r2SCAN run on cubic AlIrFeMn (space group F-43m) finished: Mn spin moment magnitude (with SOC) = 3.43 μ_B, Fe spin moment magnitude (with SOC) = 2.20 μ_B
r2SCAN+U run on Ca2NpF8 (space group I4/mmm) finished: Np spin moment magnitude (with SOC) = 2.53 μ_B, total spin magnetic moment with spin-orbit coupling = 2.88 μB per formula unit
r2SCAN+rVV10 run on cubic AmNaCs2Br6 (space group Fm-3m) finished: Am spin moment magnitude (with SOC) = 5.62 μ_B, total spin magnetic moment with spin-orbit coupling = 5.84 μB per formula unit
r2SCAN run on trigonal LaCu2CmO4 (space group P-3m1) finished: abs(ms) on Cm (SOC) = 6.26 μ_B
r2SCAN run on Co5Ir4 (space group I4/mmm) finished: Co spin moment magnitude (with SOC) = 2.04 μ_B, Ir spin moment magnitude (with SOC) = 0.47 μ_B, total spin magnetic moment with spin-orbit coupling = 11.63 μB per formula unit
r2SCAN+rVV10 run on tetragonal PaCs4O5 (space group I4) finished: O spin moment magnitude (with SOC) = 0.16 μ_B, total spin magnetic moment with spin-orbit coupling = 1.00 μB per formula unit
r2SCAN+U run on orthorhombic VZnFrF6 (space group Imma) finished: V spin moment magnitude (with SOC) = 1.52 μ_B
r2SCAN+U run on monoclinic WMnSr2O6 (space group P21/c) finished: Mn spin moment magnitude (with SOC) = 4.20 μ_B
r2SCAN+U+rVV10 run on tetragonal MnAgTlI4 (space group I-4) finished: Mn spin moment magnitude (with SOC) = 4.56 μ_B
r2SCAN+rVV10 run on orthorhombic HgGdFrSe3 (space group Cmcm) finished: Gd spin moment magnitude (with SOC) = 6.96 μ_B
r2SCAN run on tetragonal In5RhPa (space group P4/mmm) finished: Pa spin moment magnitude (with SOC) = 0.84 μ_B
r2SCAN run on cubic Ru3PuC (space group Pm-3m) finished: Pu spin moment magnitude (with SOC) = 3.89 μ_B
r2SCAN run on tetragonal Au2FeSc3 (space group P4/mmm) finished: Fe spin moment magnitude (with SOC) = 2.42 μ_B
r2SCAN+U run on monoclinic ordered Na1.5Li0.5PuO3 (space group C2/m) finished: Pu spin moment magnitude (with SOC) = 3.39 μ_B
r2SCAN run on rhombohedral Fe17Th2H3 (space group R-3m) finished: Th spin moment magnitude (with SOC) = 0.28 μ_B, total spin magnetic moment with spin-orbit coupling = 41.44 μB per formula unit
r2SCAN+rVV10 run on monoclinic MoNb3Te8 (space group Pm) finished: Mo spin moment magnitude (with SOC) = 0.35 μ_B
r2SCAN run on YCo4Sn4Ge2 (space group I-42m) finished: Co spin moment magnitude (with SOC) = 0.38 μ_B, total spin magnetic moment with spin-orbit coupling = 1.32 μB per formula unit
r2SCAN run on rhombohedral Zr7Am2O16 (space group R-3) finished: Am spin moment magnitude (with SOC) = 5.93 μ_B, total spin magnetic moment with spin-orbit coupling = 13.70 μB per formula unit
r2SCAN+rVV10 run on monoclinic U2TlK3Se6 (space group C2/m) finished: U spin moment magnitude (with SOC) = 1.82 μ_B, total spin magnetic moment with spin-orbit coupling = 3.76 μB per formula unit
r2SCAN run on tetragonal SnAg4F10 (space group I4/m) finished: Ag spin moment magnitude (with SOC) = 0.33 μ_B, total spin magnetic moment with spin-orbit coupling = 1.94 μB per formula unit
r2SCAN run on LiGdAu2 (space group P63/mmc) finished: Gd spin moment magnitude (with SOC) = 7.08 μ_B
r2SCAN run on monoclinic CuPb2Li2B4O10 (space group C2/c) finished: Cu spin moment magnitude (with SOC) = 0.68 μ_B
r2SCAN+U run on FrAmW2O8 (space group P-1) finished: Am spin moment magnitude (with SOC) = 5.25 μ_B, total spin magnetic moment with spin-orbit coupling = 5.83 μB per formula unit
r2SCAN run on PbNp(PO4)2 (space group R-3) finished: Np spin moment magnitude (with SOC) = 2.52 μ_B, total spin magnetic moment with spin-orbit coupling = 2.87 μB per formula unit